At the rVV10 level, LaFClI (space group R3m) (+0.75% biaxial strain in the (0001) plane) shows a V/N of 28.0 Å^3/atom. At the DFT (PBEsol) level, LiAgMgSiSe₃Te (space group P1) shows a V/N of 25.1 Å^3/atom. At the PET-MAD-S 1.6+D3(BJ) (machine-learned potential) level, Cd3Mg2Te5 (space group R3m) shows a V/N of 33.9 Å^3/atom. At the DFT (r2SCAN) level, In₂GaPSb₂ (space group P4̄m2) shows a V/N of 29.8 Å^3/atom. According to DFT (r2SCAN), PdCuO₂ (space group C2/m) has a V/N of 12.8 Å^3/atom. According to PET-MAD-S 1.6+D3(BJ) (machine-learned potential), HgGaTeI (space group P3m1) has a V/N of 33.0 Å^3/atom. At the MACE-MPA-0 (machine-learned potential) level, ordered Hf₁.₅Ti₀.₅Pd (space group P4mm) (-1.6% biaxial strain in the (001) plane) shows a V/N of 18.5 Å^3/atom. According to SOGGA, Ga5Sn (space group Cmmm) has a V/N of 18.9 Å^3/atom. According to hybrid DFT (HSE06), In₇Sn₂ (space group P3̄1m) (+1.6% biaxial strain in the (11-20) plane) has a V/N of 27.4 Å^3/atom. At the DFT (r2SCAN) level, MoTi₂Al (space group Fm3̄m) shows a V/N of 15.9 Å^3/atom. At the DFT (PBEsol) level, CsSnCO₃F (space group P6̄m2) shows a V/N of 17.2 Å^3/atom. At the DFT (r2SCAN) level, NaGaSe₂ (space group I4̄2d) shows a V/N of 26.4 Å^3/atom.